Ni5Au2 (C2/m) (-3% biaxial strain in the (001) plane) was studied in PBE, where its cell parameter a equals 8.126 Å, its length of lattice vector b equals 3.551 Å, its c-axis lattice parameter equals 6.209 Å, its crystal density equals 12.86 g/cc, its average nearest-neighbor distance equals 2.528 Å and its shortest Ni–neighbor distance in the first coordination shell equals 2.499 Å.
Within PBE, KSbO2 (C2/c) is found to have a reciprocal of the direction-averaged inverse hole effective mass of 1.893 m0.
cubic CoLaO3 (under 6 GPa) was studied in PBE, where its net spin moment equals 0.26 μB per atom. Experiment gives CoLaO3 (phase not stated) a saturation moment per atom of 0.14 μB (epitaxial film under tensile strain).
3C-SiC (F-43m) (+3% uniaxial strain along [110]) was studied in PBEsol, where its calculated Eg (direct) equals 4.191 eV. Experimentally, unstrained SiC (cubic, F-43m) has a smallest direct gap of 6.0 eV (300 K).